- Mg4Te3S (Pmn2_1), Mg_i, in the growth regime where the defect forms most readily: r²SCAN+rVV10 with HSE06 band edges (remark: further charges may be stable) formation energy with Fermi level in mid gap 0.68 eV